DFT results

rock-salt indium arsenide, Si_As, with 12.5% silicon by DFT (PBEsol) -> average DOS within approximately ±0.4 eV of the Fermi level 0.503 states/eV per atom
rhombohedral CrN4Ti2Zr in R3m, rhombohedral by r2SCAN meta-GGA -> magnetic moment per atom 0.28 Bohr magnetons per atom
monoclinic Au6MgZr in C2/m, monoclinic, Ta_Zr, 1 out of 4 by DFT (PBEsol) -> average DOS within approximately ±0.4 eV of the Fermi level 0.349 states/eV per atom
monoclinic GaN8Sc7 in C2/m, monoclinic, neutral Ga_Sc (site 3 of 4), periodic cell with 32 atoms by DFT (PBEsol) -> computed widest DOS gap near the Fermi level E_F 0.373 eV, computed gap between the highest occupied and lowest unoccupied levels 0.373 eV
rhombohedral Al5PSb4 in R3m, rhombohedral by HISS -> computed VBM–CBM gap 1.27 eV
(10-10) hexagonal AuInLu surface in P-62m, hexagonal, d_slab = 20.0 Å by HSE06 hybrid DFT (remark: doubtful: it includes the strain energy of another functional's geometry) -> surface energy 1.37 J/m²
rhombohedral In7Te10 in R32, rhombohedral, Cu_Te (site 4 of 5), 1 out of 20 by DFT (PBEsol) -> substitution energy E_sub 2.36 eV
trigonal C2Hf2NTi in P3m1, trigonal, neutral V_Ti, periodic cell with 24 atoms by r2SCAN meta-GGA -> avg. 1NN radial relaxation around the defect (+ outward, − inward) 0.101 Å, largest displacement of a host atom 0.124 Å
trigonal Al3N2Y9 in P-3m1, trigonal, neutral V_Al (site 2 of 2), periodic cell with 28 atoms by r2SCAN+SOC -> average DOS within approximately ±0.4 eV of the Fermi level 0.760 states/eV per atom
cubic BiK4O12Ta3 in Im-3m, cubic, neutral V_O (next to 1 Bi and 1 Ta), 40-atom simulation cell, with respect to the elemental phases by r2SCAN meta-GGA -> defect formation enthalpy ΔH_f 1.80 eV
HfZrSn2Se8 in P3m1, Sb substituting for Se (site 7 of 8), 1 in 32 by DFT (PBEsol) (remark: doubtful: it includes the strain energy of another functional's geometry) -> substitution energy E_sub 2.38 eV
orthorhombic chromium disilicide in Fddd, orthorhombic, neutral Si_Cr, periodic cell with 36 atoms by r2SCAN meta-GGA -> avg. 1NN radial relaxation around the defect (+ outward, − inward) 0.021 Å, largest displacement of a host atom 0.061 Å